Computed values

Mn substituting for Ti at the (131) twin boundary in C54 TiSi2, 2.74 solute atoms per nm², with a the shortest axis and c the longest by r2SCAN + Landauer transport (remark: this method missed its lab check on pure metals' clean boundaries; the functionals differ widely on the added resistance; what a magnetic solute adds depends strongly on the functional; the functionals differ on the solute's moment; may not be converged) => spin-resolved specific resistance (spin up) 4.49 fΩ m², RA of the spin-down channel alone 3.64 fΩ m²
Co substituting for Al at the Σ9 (221)[1-10] symmetric tilt grain boundary in CsCl-type RuAl, 1.25 solute atoms per nm² by r2SCAN + Landauer transport (remark: this method missed its lab check on pure metals' clean boundaries; what a magnetic solute adds depends strongly on the functional; the functionals differ on the solute's moment; may not be converged) => spin-resolved specific resistance (spin up) 1.86 fΩ m², RA of the spin-down channel alone 2.14 fΩ m²
Ni at the Σ3 (112)[1-10] symmetric tilt grain boundary in fcc Rh, substituting for Rh, 2.83 solute atoms per nm² by PBEsol + Landauer transport (remark: the same calculation in r2SCAN missed its lab check on pure metals' clean boundaries; the functionals differ widely on the added resistance; what a magnetic solute adds depends strongly on the functional; the functionals differ on the solute's moment; may not be converged; its magnetic state is unsure) => spin-resolved specific resistance (spin up) 0.822 fΩ m², RA of the spin-down channel alone 0.822 fΩ m²